{"formula": "Ca₃As₂ (calcium arsenide)", "sg": "R3̄c, No. 167", "xc": "r2SCAN+rVV10", "m*_DOS (electrons) [m₀]": 0.25, "effective DOS Nc (T = 300 K) [per cm³]": 3.2e+18, "energy separation to the next conduction band [eV]": 0.78, "effective hole mass [m₀]": 1.2, "density of states effective mass of holes [m₀]": 2.9, "valence band effective density of states Nv at 300 K [per cm³]": 1.2e+20}
{"formula": "KYb(C₂O₄)₂·4H₂O", "sg": "C2/c, No. 15", "xc": "r2SCAN+rVV10", "m*_DOS (electrons) [m₀]": 22, "effective DOS Nc (T = 300 K) [per cm³]": 2.6e+21, "splitting between the lowest CB and the next like-spin CB [eV]": 2.74, "effective hole mass [m₀]": 10, "density of states effective mass of holes [m₀]": 8.8, "valence band effective density of states Nv at 300 K [per cm³]": 6.6e+20}
{"formula": "RbTlCdF₄", "sg": "I4mm, No. 107", "xc": "r2SCAN meta-GGA", "m*_DOS (electrons) [m₀]": 0.61, "effective DOS Nc (T = 300 K) [per cm³]": 1.2e+19, "energy separation to the next conduction band [eV]": 2.62, "effective hole mass [m₀]": 2.3, "density of states effective mass of holes [m₀]": 7.2, "valence band effective density of states Nv at 300 K [per cm³]": 4.9e+20}
{"formula": "C4H8Cl2O2Sn", "sg": "P21/c", "xc": "r2SCAN+rVV10", "m*_DOS (electrons) [m₀]": 1.9, "effective DOS Nc (T = 300 K) [per cm³]": 6.6e+19, "energy separation to the next conduction band [eV]": 0.00, "effective hole mass [m₀]": 5.1, "density of states effective mass of holes [m₀]": 6.4, "valence band effective density of states Nv at 300 K [per cm³]": 4.1e+20}
{"formula": "KSbF₆ (potassium hexafluoroantimonate)", "sg": "P4₂/mcm, No. 132", "xc": "r2SCAN meta-GGA", "m*_DOS (electrons) [m₀]": 0.91, "effective DOS Nc (T = 300 K) [per cm³]": 2.2e+19, "energy separation to the next conduction band [eV]": 0.54, "effective hole mass [m₀]": 13, "density of states effective mass of holes [m₀]": 12, "valence band effective density of states Nv at 300 K [per cm³]": 1e+21}
{"formula": "C₆H₁₀BF₄N₃O₂", "sg": "P2₁, No. 4", "xc": "r2SCAN+rVV10", "m*_DOS (electrons) [m₀]": 18, "effective DOS Nc (T = 300 K) [per cm³]": 1.9e+21, "energy separation to the next conduction band [eV]": 0.00, "effective hole mass [m₀]": 5.1, "density of states effective mass of holes [m₀]": 5.0, "valence band effective density of states Nv at 300 K [per cm³]": 2.8e+20}
{"formula": "K₂Fe(HPO₄)(H₂PO₄)F₂", "sg": "P2₁, No. 4", "xc": "r2SCAN+U", "m*_DOS (electrons) [m₀]": 19, "effective DOS Nc (T = 300 K) [per cm³]": 2.1e+21, "splitting between the lowest CB and the next like-spin CB [eV]": 0.00, "absolute energy difference between the majority- and minority-spin conduction band edges [eV]": 3.01, "effective hole mass [m₀]": 6.0, "density of states effective mass of holes [m₀]": 3.3}
{"formula": "LiCaBiF₆", "sg": "P3̄1c, No. 163", "xc": "r2SCAN meta-GGA", "m*_DOS (electrons) [m₀]": 1.2, "effective DOS Nc (T = 300 K) [per cm³]": 3.2e+19, "energy separation to the next conduction band [eV]": 0.51, "effective hole mass [m₀]": 2.2, "density of states effective mass of holes [m₀]": 3.0, "valence band effective density of states Nv at 300 K [per cm³]": 1.3e+20}
{"formula": "NaRhF₄", "sg": "P2₁/c, No. 14", "xc": "r2SCAN meta-GGA", "m*_DOS (electrons) [m₀]": 11, "effective DOS Nc (T = 300 K) [per cm³]": 9.3e+20, "energy separation to the next conduction band [eV]": 0.00, "effective hole mass [m₀]": 10, "density of states effective mass of holes [m₀]": 11, "valence band effective density of states Nv at 300 K [per cm³]": 8.9e+20}
{"formula": "Sn2GeI6", "sg": "P-31m", "xc": "r2SCAN+rVV10", "m*_DOS (electrons) [m₀]": 0.42, "effective DOS Nc (T = 300 K) [per cm³]": 6.8e+18, "energy separation to the next conduction band [eV]": 0.54, "effective hole mass [m₀]": 1.2, "density of states effective mass of holes [m₀]": 3.2, "valence band effective density of states Nv at 300 K [per cm³]": 1.4e+20}
{"formula": "KCeBe₂H₈", "sg": "R3̄m, No. 166", "xc": "r2SCAN meta-GGA", "m*_DOS (electrons) [m₀]": 38, "effective DOS Nc (T = 300 K) [per cm³]": 5.8e+21, "splitting between the lowest CB and the next like-spin CB [eV]": 0.00, "effective hole mass [m₀]": 11, "density of states effective mass of holes [m₀]": 9.0, "valence band effective density of states Nv at 300 K [per cm³]": 6.7e+20}
{"formula": "K₂NF₇", "sg": "P1̄, No. 2", "xc": "r2SCAN meta-GGA", "m*_DOS (electrons) [m₀]": 13, "effective DOS Nc (T = 300 K) [per cm³]": 1.2e+21, "splitting between the lowest CB and the next like-spin CB [eV]": 0.00, "absolute energy difference between the majority- and minority-spin conduction band edges [eV]": 4.74, "effective hole mass [m₀]": 20, "density of states effective mass of holes [m₀]": 17}
{"formula": "BaNi₃V₂O₈(OH)₂", "sg": "R3̄m, No. 166", "xc": "r2SCAN+U", "m*_DOS (electrons) [m₀]": 8.6, "effective DOS Nc (T = 300 K) [per cm³]": 6.3e+20, "splitting between the lowest CB and the next like-spin CB [eV]": 0.00, "effective hole mass [m₀]": 7.5, "density of states effective mass of holes [m₀]": 9.4, "valence band effective density of states Nv at 300 K [per cm³]": 7.2e+20}
{"formula": "C₂₂H₁₆F₆O₂S₂", "sg": "P1̄, No. 2", "xc": "r2SCAN+rVV10", "m*_DOS (electrons) [m₀]": 2.8, "effective DOS Nc (T = 300 K) [per cm³]": 1.2e+20, "energy separation to the next conduction band [eV]": 0.76, "effective hole mass [m₀]": 5.9, "density of states effective mass of holes [m₀]": 7.9, "valence band effective density of states Nv at 300 K [per cm³]": 5.6e+20}
{"formula": "MgFeNpO₆", "sg": "P3̄1c, No. 163", "xc": "r2SCAN+U", "m*_DOS (electrons) [m₀]": 47, "effective DOS Nc (T = 300 K) [per cm³]": 8e+21, "splitting between the lowest CB and the next like-spin CB [eV]": 0.00, "effective hole mass [m₀]": 5.0, "density of states effective mass of holes [m₀]": 5.9, "valence band effective density of states Nv at 300 K [per cm³]": 3.6e+20}
{"formula": "MnB₂S₄O₁₆", "sg": "P2₁/c, No. 14", "xc": "r2SCAN+U", "m*_DOS (electrons) [m₀]": 28, "effective DOS Nc (T = 300 K) [per cm³]": 3.7e+21, "splitting between the lowest CB and the next like-spin CB [eV]": 0.01, "density of states effective mass of holes [m₀]": 16, "valence band effective density of states Nv at 300 K [per cm³]": 1.6e+21, "energy separation to the next valence band of the same spin [eV]": 0.58}